* 3C-SiC (space group F-43m), O on C's site next to a vacancy of Si, 3C polytype, charge 0, spin 1, about C3v symmetry, nucleus: C with 3 Si at 1.83 Å, with the most spin, mean of 3 alike: HSE06 isotropic HFCC for ¹³C 69.0 MHz, dipolar ¹³C hyperfine coupling constant T (A∥ = a_iso + 2T) 23.2 MHz, net unpaired spin inside the atomic Voronoi polyhedron 0.536 electrons, N_s↑ − N_s↓ in the atom's PAW sphere 0.028 electrons, local p-channel spin population (PAW-sphere projection) 0.268 electrons